Simulation summary

1. CHCHCHC adsorbed on Ir(111) precovered with 3.9 N per nm², 1.03 nm² cell: optB88-vdW//rev-vdW-DF2 (remark: the same calculation in rev-vdW-DF2 missed its lab check on clean surfaces) formation energy with CH$_4$(g) and H$_2$(g) as reference states 4.57 eV, change in E$_{ads}$ with respect to the pristine surface (positive = less strongly bound) 0.84 eV
2. an O vacancy near the interface of HfO2 on GaN(0001), 3.0 Å into the amorphous HfO2 from interface 1, the Ga face, (0001), of GaN against HfO2, at a site bonded to 3 Hf, Fermi level at the VBM of GaN, against O2 molecules: HSE06 (remark: one site in one model; not checked against measurements) defect formation energy in charge state 0 5.77 eV